Simulation summary

At the DD-PBE0 on HSE06 geometries level, the Sn(Ga)-Va(Ga) complex in wurtzite GaN (charge -1, spin 1/2, about C1 symmetry, nucleus: Ga with 4 N at 1.95 Å, 3.48 Å from the atom with the most spin) shows an e²qQ/h for ⁶⁹Ga of 2.10 MHz and a N↑ − N↓ in the atom's Voronoi cell of -0.001 electrons. At the DD-PBE0 on HSE06 geometries level, the As(O) defect in beta-Ga2O3 (charge 0, spin 1/2, on the O site with 3 Ga at a mean 1.91 Å, about Cs symmetry, nucleus: Ga with 4 O at 1.84 to 1.87 Å, 3.02 Å from the atom with the most spin, mean of 2 alike) (remark: this charge is never the stable one) shows an e²qQ/h for ⁶⁹Ga of 18.9 MHz and a N↑ − N↓ in the atom's Voronoi cell of 0.014 electrons.